Simulation summary

He<sub>2</sub>CoFeF<sub>6</sub> (P2/m) was studied in r2SCAN+U, where its ΔH<sub>f</sub> equals -1.88 eV per atom.

the lanthanum copper manganese oxide LaCu<sub>3</sub>Mn<sub>4</sub>O<sub>11</sub> (Cm) was studied in r2SCAN meta-GGA, where its ΔH<sub>f</sub> equals -1.84 eV per atom.

Within r2SCAN meta-GGA, Ni4TeO8 (C2/m) is found to have a largest local moment of 1.61 μ_B, a volume magnetization μ<sub>0M</sub> of 0.17 T and an E(lowest non-FM order) − E(FM) of -42 meV per magnetic atom.

the titanium iron phosphide TiFe<sub>3</sub>P (P4/nmm) was studied in r2SCAN+rVV10, where its ΔH<sub>f</sub> equals -0.56 eV per atom.